Relaxed structures from a DFT study of the gas-phase abstraction Co(Me-amd)2 + H → Co(CH3NC(CH3)NCH2)(Me-amd) + H2; Me-amd: N,N'-dimethylacetamidinate

They can include metastable forms and fragments. Learned potentials proposed many of the starting structures.

The reactants' complex (8 C, 1 Co, 19 H and 4 N atoms, triplet), relaxed in ωB97X-D3(BJ):
32
pbc="F F F"
Co 0.628 -0.905 0.031
C -0.907 -3.05 -1.687
H -0.828 -3.39 -2.736
H -0.508 -3.85 -1.049
H -1.982 -2.937 -1.45
N -0.146 -1.845 -1.458
C -0.379 -0.698 -2.113
C -1.41 -0.564 -3.2
H -1.319 -1.391 -3.92
H -1.312 0.389 -3.735
H -2.419 -0.618 -2.761
N 0.351 0.276 -1.612
C 0.118 1.671 -1.902
H 0.791 2.274 -1.276
H 0.333 1.921 -2.957
H -0.917 1.989 -1.677
C -1.805 1.01 1.55
H -2.165 0.805 2.575
H -1.794 2.107 1.408
H -2.555 0.601 0.856
N -0.528 0.396 1.272
C 0.586 0.727 1.874
C 0.716 1.651 3.058
H 1.508 2.395 2.883
H 0.997 1.073 3.953
H -0.224 2.177 3.268
N 1.641 0.116 1.32
C 2.904 -0.035 2
H 2.839 -0.703 2.88
H 3.311 0.935 2.339
H 3.638 -0.472 1.307
H 0.84 -2.055 0.957
